We ran DFT (r2SCAN) on an O atom (bonded to 1 In, 2 Ga and 1 Zn; 3.48 Å from the defect) at an O vacancy holding two H (charge 0; as two H on metals; the missing O was bonded to 2 In and 1 Zn; nearest metals In at 2.0 Å, Zn at 2.1 Å, In at 2.1 Å, Zn at 3.6 Å and Zn at 3.6 Å) in InGaZnO4 in a low-density amorphous state at 5.53 g/cm³ (remark: not checked against measurements; a learned potential made the glass; with the core hole its sign may differ) and found that its initial-state oxygen 1s core-electron binding energy minus its mean value in the film without defects is 0.33 eV and its O 1s binding energy shift without final-state effects, relative to the same atom in the absence of the defect is -0.02 eV.